1. Al4CaSr (Imm2, orthorhombic): r2SCAN meta-GGA G-modulus 36 GPa, elastic modulus 87 GPa
2. cubic ZnGa2O4(110)/monoclinic BaBiO3(10-1) stack: r2SCAN+rVV10 with HSE06 band edges valence band lineup (ZnGa2O4 measured from BaBiO3) -2.19 eV, conduction band lineup (ZnGa2O4 measured from BaBiO3) 1.64 eV
3. bilayer with PtS2 on top of SnS: r2SCAN+rVV10 with HSE06 band edges conduction band lineup (PtS2 measured from SnS) -0.928 eV
4. AlCHf3 (Cmcm, orthorhombic): r2SCAN meta-GGA net magnetization 0.00 μB per atom